NiPt3 (#129)
functional: MS2
net spin moment: 0.27 μB/atom